{"formula": "non-crystalline InGaZnO4", "case": "O atom (bonded to 3 In and 1 Zn; 3.15 Å from the defect) at interstitial H (charge -1; as a hydroxyl; nearest metals Ga at 2.4 Å, In at 2.5 Å, In at 2.7 Å, In at 2.9 Å and In at 3.1 Å)", "xc": "r²SCAN", "remark": "not checked against measurements; a learned potential made the glass; metals trap two of the electrons, and in HSE06 such forms are almost never as stable as charge +1; includes a lasting rearrangement of the glass; without the cell's charged background, about 0.2 eV higher per unit of positive charge; with the core hole its sign may differ", "initial-state contribution to the O 1s binding energy shift from the average over O atoms in the defect-free film [eV]": -0.03, "O 1s binding energy shift in the initial-state approximation, relative to the same atom without the defect [eV]": -0.14}